r²SCAN+U+rVV10 gives Mg5MnI12 (space group C2/m) a Mn spin moment magnitude (with SOC) of 4.62 μB. r²SCAN predicts that YMg$_2$ZrAu$_4$ (space group P4/mmm, #123) has a volume per atom of 20 Å3/atom. r²SCAN+rVV10 predicts that Cs3Li2PuBr9 (space group P-3m1) has a magnetization M of 0.0 Bohr magnetons per atom. r²SCAN+U gives Rb2MnSbF6 (space group I4/mmm) a rubidium electric field gradient (V$_{zz}$) of 1.92 ×10²¹ V/m², a Rb-site field-gradient asymmetry parameter of 0.00, a Rb NQCC (absolute value) of 6.20 MHz, a highest ν$_{NQR}$(Rb) of 3.10 MHz, a manganese electric field gradient (V$_{zz}$) of -5.38 ×10²¹ V/m² and a Mn-site field-gradient asymmetry parameter of 0.00.